Calculated properties

Within HSE, the Cl_O defect in amorphous HfSiO4 (remark: this method missed its lab check; a learned potential made the glass; only 2 of 6 sites gave a value) is found to have a σ of the vertical level E − E_V over sites, q = 0 → -1 of 0.21 eV.

Within HSE, the Ti_i defect in amorphous ZrO2 (remark: this method missed its lab check; a learned potential made the glass) is found to have a σ of the vertical level E − E_V over sites, q = +4 → +3 of 0.23 eV, a σ of the vertical level E − E_V over sites, q = +3 → +4 of 0.19 eV, a σ of the vertical level E − E_V over sites, q = +2 → +3 of 0.30 eV and a σ of the vertical level E − E_V over sites, q = +1 → +2 of 0.33 eV.

The N_O defect in amorphous TeO2 was studied in HSE (remark: this method missed its lab check; a learned potential made the glass; only 3 of 6 sites gave a value), where its σ of the vertical level E − E_V over sites, q = +1 → 0 equals 0.22 eV and its σ of the vertical level E − E_V over sites, q = 0 → +1 equals 0.31 eV.

Within HSE, Ga on Si's site in amorphous SiO2 (remark: this method missed its lab check; a learned potential made the glass; HSE06 spreads holes too much in silica) is found to have a σ of the vertical level E − E_V over sites, q = 0 → -1 of 0.30 eV, a σ of the vertical level E − E_V over sites, q = -1 → 0 of 0.09 eV and a σ of the vertical level E − E_V over sites, q = -2 → -1 of 0.49 eV.

Within HSE, the Cl_i defect in amorphous Sc2O3 (remark: this method missed its lab check; a learned potential made the glass; only 3 of 6 sites gave a value) is found to have a σ of the vertical level E − E_V over sites, q = +1 → 0 of 0.33 eV.

Within HSE, the As_N defect in amorphous SiN1.333 (remark: this method missed its lab check in oxides; a learned potential made the glass; only 3 of 6 sites gave a value) is found to have a σ of the vertical level E − E_V over sites, q = 0 → +1 of 0.12 eV.

Within HSE, the Pb_Hf defect in amorphous HfO2 (remark: this method missed its lab check; a learned potential made the glass) is found to have a σ of the vertical level E − E_V over sites, q = +1 → 0 of 0.33 eV, a σ of the vertical level E − E_V over sites, q = 0 → -1 of 0.26 eV, a σ of the vertical level E − E_V over sites, q = -1 → 0 of 0.32 eV, a σ of the vertical level E − E_V over sites, q = -1 → -2 of 0.14 eV and a σ of the vertical level E − E_V over sites, q = -2 → -1 of 0.51 eV.

Within HSE, Ti on Si's site in amorphous Na2Si2O5 (remark: this method missed its lab check; a learned potential made the glass; HSE06 spreads holes too much in silica; often inside a band) is found to have a σ of the vertical level E − E_V over sites, q = 0 → -1 of 0.07 eV.